Computed values

Crystal & Symmetry & Method & Modulus of rigidity (G) [GPa] & Tensile modulus [GPa] \\
\hline
diiron arsenide (Fe₂As) & No. 38 & DFT (r2SCAN) & 51 & 133 \\
FeSb₂Se₄ & No. 12 & r2SCAN+rVV10 & 11 & 30 \\
Hf₁₂O₂₃ & No. 8 & DFT (r2SCAN) & 45 & 125 \\
O₈W₃Zr & No. 186 & DFT (r2SCAN) & 78 & 204 \\
CaMgS2 & I41/amd & DFT (r2SCAN) & 46 & 113 \\
CsN₃₅Si₁₄Ta₁₄ & No. 147 & DFT (r2SCAN) & 40 & 104 \\
CsN₃Zr₂ & No. 164 & DFT (r2SCAN) & 75 & 189 \\
Fe₄LaMn₃O₁₂ & No. 204 & r2SCAN+U & 101 & 260 \\